Simulation summary

DFT (LDA) predicts that monoclinic Ge9C in Cm has a DOS within ~0.4 eV of EF of 0.075 states/eV per atom.

EV93 gives a neutral Cu-site vacancy (V_Cu) in tetragonal SnCuSb2 in I-42d (32-atom host supercell) a DOS within ~0.4 eV of EF of 0.501 states/eV per atom.

HSE12 gives the (010) surface of MgCdS2 in Pna21 (12.2 Å film) an electron affinity (EA) of 3.36 eV.

DFT-HSE06 gives the (11-20) surface plane of trigonal AuLaAs in P3m1 (4.4 Å thick layer) (remark: doubtful) a DOS within ~0.2 eV of EF of 0.556 states/eV per atom.

DFT-HSE06 predicts that a neutral F-site vacancy (V_F) (site 5 of 6) in a sheet of MnAs2F12 (45-atom host supercell) (remark: doubtful) has an electron affinity (EA) of 7.85 eV.

DFT-r2SCAN predicts that orthorhombic VTi3S8 in Immm has a DOS within ~0.4 eV of EF of 0.337 states/eV per atom, a spin polarization near the Fermi level of 71.61 % and a highest spin magnetic moment among all atomic sites of 1.181 μ_B.

r2SCAN+D3(BJ) predicts that Ag substituting for Cu in SrCu4As2 in P42/mnm (1 in 16) has a substitutional energy of 0.14 eV.

DFT-PBEsol gives a neutral Sb vacancy in Ga3AlP2Sb2 in C2 (32-atom cell, from the pure elements) an E_form of 2.77 eV.

DFT-r2SCAN gives Zr substituting for Hf in HfNb3O6 in R-3 (1 in 4) a cell parameter a of 8.159 Å, a cell parameter along the c axis of 14.55 Å, an average bond length at the dopant site (6 nearest neighbors) of 2.107 Å and a relative change in volume per atom of 0.178 %.

r2SCAN+rVV10 predicts that trigonal TaVCSe2 in P3m1 (remark: doubtful: it includes the strain energy of another functional's geometry) has a formation enthalpy of -0.82 eV atom⁻¹.

HISS predicts that tetragonal Ag8Pt in I4/mmm has a DOS within ~0.2 eV of EF of 0.202 states/eV per atom.

DFT (LDA) gives Ba4AgP in P2/m a DOS within ~0.4 eV of EF of 0.847 states/eV per atom.

TM gives a neutral N-site vacancy (v_N) (next to 6 V) in trigonal V2Zr4C3N3 in P3m1 (36-atom host supercell) a DOS within ~0.4 eV of EF of 0.383 states/eV per atom, a spin polarization near the Fermi level of 21.51 %, a net magnetic moment of the simulation cell (spin only) of 4.096 μ_B and a highest spin magnetic moment among all atomic sites of 1.247 μ_B.

DFT-r2SCAN gives substitutional Zr on the La site (Zr_La) in tetragonal GaPd2LaMg in I-4m2 (1 of 5 replaced) a substitutional energy of 1.33 eV.

DFT-PBEsol gives the (100) surface of Ti2Te in C2/m (14.1 Å film) a surface energy σ of 0.84 J/m^2.

DFT-HSE06 predicts that substitutional S on the O site (S_O) in tetragonal WNa3O4Cl in P4/nmm (1 of 16 replaced) has a calculated width of the largest electronic gap close to EF of 4.996 eV and a calculated HOMO-LUMO gap of 4.996 eV.